PBEsol gives a (10-10) film of Nb4V2C3 (about 9 Å thick ({11-20} on the underlying hexagonal axes), with W for the outermost Nb) a theoretical band gap of 0.0 eV.
PBEsol gives Cu5Pt3Ni6 [Cm] a density of states within about 0.4 eV of the Fermi level of 1.186 states/eV per atom, a spin polarisation near the Fermi level of -36.30 % and a largest spin moment on one atom of 0.634 μB.
PBEsol gives a neutral S vacancy (next to 4 La) in LaHS2 [P21/m] (32-atom cell) (remark: doubtful: the moment doesn't fit the electron count, so bands are partly filled on this k-mesh) a net spin moment of the cell of 0.928 μB and a largest spin moment on one atom of 0.065 μB.
LDA gives GeN2Sr [P21/c] a theoretical band gap of 2.6 eV.
HSE06 gives a (110) slab of Mg-Nb-Co compound MgNbCo2 [Fm-3m] (film 4.2 angstroms in thickness) a net magnetic moment of 0.3 μB/atom.
r²SCAN predicts that a neutral Si-on-Co antisite in ThCr2Si2-type LaCo2Si2 [I4/mmm] (25-atom cell) has a density of states within about 0.4 eV of the Fermi level of 0.628 states/eV per atom.
HSE06 gives a (100) slab of La3NOS2 [C2/m] (film 7.8 angstroms in thickness) a mean distance to the nearest neighbour of 2.396 Å, a distance between the film's outermost nuclei of 6.158 Å and a shortest distance between two atoms of 2.038 Å.
r²SCAN+D3(BJ)-ATM gives a (001) slab of K2VBr6 (potassium vanadium bromide) [C2/m] (film 5.9 angstroms in thickness) an ionization energy of 6.2 eV.